Computed values

compound	symmetry	system	method	remark	result
ordered Hf0.5Zr0.5O2	Pc	Al–Sc defect pair (Al_Zr–Sc_Hf), modeled as an ordered alloy	hybrid DFT (HSE06)	Al_Zr–Sc_Hf can rearrange into a lower defect	total spin moment for q = -2 0 Bohr magnetons
Si2N2O	Cmc21	Al on Si's site next to interstitial H	hybrid DFT (HSE06)	-	total spin moment for q = +1 1 Bohr magnetons; total spin moment for q = 0 0 Bohr magnetons; total spin moment for q = -2 0 Bohr magnetons
diamond cubic Si	-	Te–N defect pair (Te_Si–N_i)	hybrid DFT (HSE06)	-	total spin moment for q = +1 0 Bohr magnetons
wurtzite GaN	P63mc	B on Ga's site next to interstitial N	hybrid DFT (HSE06)	-	total spin moment for q = +3 0 Bohr magnetons; total spin moment for q = +2 1 Bohr magnetons; total spin moment for q = +1 2 Bohr magnetons; total spin moment for q = 0 1 Bohr magnetons; total spin moment for q = -1 0 Bohr magnetons
baddeleyite (ZrO2)	-	Al–Al defect pair (Al_Zr–Al_Zr)	hybrid DFT (HSE06)	the host may rearrange around Al_Zr–Al_Zr(+1); a lower state of Al_Zr–Al_Zr(+1) may be missing	total spin moment for q = +1 1 Bohr magnetons
bixbyite In2O3	Ia-3	C on O's site next to interstitial F	hybrid DFT (HSE06)	C_O–F_i(+3) can rearrange into a lower defect; C_O–F_i(+3) may not be converged	total spin moment for q = +3 0 Bohr magnetons
4H-SiC	P6_3mc	F–P defect pair (F_C–P_C)	hybrid DFT (HSE06)	F_C–P_C(+4) may not be converged	total spin moment for q = +4 0 Bohr magnetons
hexagonal La2O3	P-3m1	F on O's site next to a vacancy of La	hybrid DFT (HSE06)	F_O–v_La can rearrange into a lower defect	total spin moment for q = -2 0 Bohr magnetons; total spin moment for q = -3 1 Bohr magnetons; total spin moment for q = -4 0 Bohr magnetons
bromellite (BeO)	-	vacancy–H defect pair (Vac_O–H_i)	hybrid DFT (HSE06)	-	total spin moment for q = +3 0 Bohr magnetons; total spin moment for q = -1 0 Bohr magnetons; total spin moment for q = -3 0 Bohr magnetons
monoclinic HfO2	P2_1/c	Sc–Y defect pair (Sc_Hf–Y_Hf)	hybrid DFT (HSE06)	the host may rearrange around Sc_Hf–Y_Hf(+1)	total spin moment for q = +1 1 Bohr magnetons
cubic Sc2O3	-	Mg–vacancy defect pair (Mg_Sc–Vac_Sc)	hybrid DFT (HSE06)	-	total spin moment for q = -1 1 Bohr magnetons
wurtzite AlN	-	S–Zn defect pair (S_N–Zn_Al)	hybrid DFT (HSE06)	-	total spin moment for q = +1 1 Bohr magnetons; total spin moment for q = 0 0 Bohr magnetons